At the DFT-HSE06 level, Mg on Si's site in diamond cubic Si (Fd-3m) (charge -2) shows a shortest Mg–Si distance around Mg (×4) of 2.48 Å and a spring constant along the Mg–Si axis for each of the 4 nearest Si atoms of 6.5 eV/Å².